Compound  Symmetry  Method  B_0 [GPa]
C12H17OP  P21  r²SCAN+rVV10  12